r²SCAN predicts that cubic VFe4Zn (F-43m) has a L* value of 81, an a* of -1, a CIE b* of 2 and a chroma in the CIE L*a*b* colour space of 2.
r²SCAN gives orthorhombic ZrRhPd (Cmmm) a L* value of 78, an a* of 1, a CIE b* of -1 and a chroma in the CIE L*a*b* colour space of 1.